DFT results

1. 3C-BaOsO3, V_Ba^{0} defect, 35-site supercell, all Δμ = 0 relative to the elemental phases: DFT (PBEsol) (remark: doubtful) defect formation enthalpy ΔHf 4.36 eV
2. Y3Pt in Pnma, (001) surface, 16.1 Å film: HISS vacuum work function 3.38 eV
3. theta-Al2O3 in C2/m, P_O defect (site 1 of 3), substitution level 1/36: DFT (PBEsol) total spin magnetic moment of the cell 1 μ_B, maximum local spin moment 0.348 μ_B
4. yttrium molybdenum carbide (Y3MoC3) in Cmcm: r2SCAN meta-GGA unit-cell edge length a 8.826 angstrom, b lattice parameter 10.57 angstrom, unit-cell parameter c 5.155 angstrom